Formula  Space group  System  Theory  Remark  Result
electron-impact ion-pair formation from gas-phase SnH2(CO) producing SnH2⁻ and CO⁺  -  -  ωB97M-V//ωB97X-D3(BJ)  not checked against measurements  thermodynamic threshold (T = 0 K) 13.46 eV
trigonal ditantalum carbide (Ta2C)  P-3m1  Al interstitial migration  DFT-r2SCAN  -  Bader charge on Al at the saddle point 0.40 e; μ(Al) at the transition state 0.0 μ_B; relaxation volume at the saddle point 21.8 Å3; minimum Al-Ta distance at the transition state 2.14 Å
OH⁻-induced splitting of GeF3-SnH3 (GeSn model cluster) at its Ge–Sn bond under aqueous conditions  -  3 additional explicit H₂O, etchant at 1 mol L⁻¹, associative reaction path  r2SCAN-D4/SMD//B3LYP-D4  this method missed its lab check  ΔG‡ at 25 °C (maximum rise in G from the reactants or any prior minimum) 88.3 kJ mol⁻¹; log10 of the Eyring rate constant per bond (s⁻¹) at 25 °C and 1 M etchant -2.7
amorphous InGaZnO4 of low density (5.24 g/cm³)  -  Zn atom (neighbours O at 1.86, 1.93, 2.03 and 2.12 Å; nearest metal Ga at 2.77 Å), defect-free, quenched sample 3  r2SCAN ΔSCF  not checked against measurements; a learned potential made the glass  Zn 2p binding energy relative to the average for zinc in the defect-free film -0.14 eV
amorphous 1:2:1 indium-gallium-zinc oxide  -  O atom (neighbours Ga at 1.83 Å (which has 4 O), Ga at 1.91 Å (4 O), Zn at 2.02 Å (4 O); 2.09 Å from the defect) at an O vacancy holding one H (charge +1; as H on metal; the missing O was bonded to 1 In, 2 Ga and 1 Zn; nearest metals Ga at 1.8 Å, Ga at 2.1 Å, In at 2.2 Å, Zn at 2.4 Å and Zn at 3.6 Å)  DFT-r2SCAN  not checked against measurements; a learned potential made the glass; without the cell's charged background, about 0.2 eV higher per unit of positive charge; with the core hole its sign may differ  ΔE_B(O 1s, initial state) with respect to the pristine-film O average 0.01 eV; initial-state oxygen 1s core-electron binding energy minus that of the same atom without the defect 0.95 eV
Ir(111) with an adatom  -  reaction Ir* + 3 Hhfac(g) → Ir(hfac)3(g) + 1.5 H2(g) at the added Ir atom (originally bonded to 3 Ir), cell area 1.59 nm²  r2SCAN+rVV10  not checked against measurements  overall reaction energy per removed atom -1.28 eV
wz-Al0.67Sc0.33N with a cation-site Y concentration of 8.33%  -  (0001) film, ε_xx = ε_yy = +3%, single SQS cell (Al28Sc16Y4N48)  r2SCAN+rVV10  not checked against measurements  unit-cell parameter a 3.426 Å; lattice parameter c 4.789 Å
the reaction Si2H6* + Br* → SiH3SiH2* + HBr* on Mo(111)  -  -  r2SCAN+rVV10//rev-vdW-DF2  not checked against measurements  Δ_rE for separately adsorbed species 1.00 eV
an isolated pair of neutral Zn and Mo atoms  -  lowest electronic state found, classical scattering by the repulsive part of the potential, Zn striking Mo at rest, by laboratory energy  scalar-relativistic r2SCAN  not checked against measurements  nuclear stopping power per unit atomic number density at 168 eV 335 eV Å²; nuclear stopping power per unit atomic number density at 504 eV 620 eV Å²; nuclear stopping power per unit atomic number density at 1681 eV 1140 eV Å²; nuclear stopping power per unit atomic number density at 5044 eV 1860 eV Å²
perovskite (SrZrO3)_8 containing 4 substitutional Ca at Sr positions  -  one quasi-random supercell, stress: none, space group: Pm, pseudocubic axes: a ≤ b ≤ c  r2SCAN+rVV10  not checked against measurements; the perovskite cell's tilts and polarity may come from its cation order; the cell is polar, so this may be a frozen ferroelectric's response; includes local shifts around the defects  ionic contribution to the polarization based on formal charges 2.0 μC cm⁻²
the aqueous cleavage of the Si-Si bond of SiH2(OH)-SiH2OH (a cluster model of silicon) by water  -  3 further explicit waters, in pure water, associative path  ωB97M-V/C-PCM//B3LYP-D4  this method missed its lab check  ΔG‡ at 25 °C (maximum rise in G from the reactants or any prior minimum) 109.4 kJ mol⁻¹; lg(k/s⁻¹) per bond from Eyring theory in pure H2O at 25 °C -6.4
clean TiN(100) surface  -  reaction Ru(EtCp)2 → C14H17Ru* + H* (by C-H scission, on the surface's metal atoms; Ru(EtCp)2 = bis(ethylcyclopentadienyl)ruthenium) at a full inhibitor layer of hexanethiol (bound by HexSH → C6H13S* + ½ H2; 5.6 per nm²), less one molecule per cell,, supercell area 1.78 nm², p_gas = 10 Pa  transition-state theory on optB88-vdW//r2SCAN+rVV10  not checked against measurements; from a constrained structure, not a true saddle; with estimated vibrations  Arrhenius activation energy of the reaction from the adsorbed state at 250 °C 3.17 eV; log10[k(250 °C)/s⁻¹] for the adsorbed precursor state reacting -17.1; log10 of the reactive sticking probability at 250 °C -27.8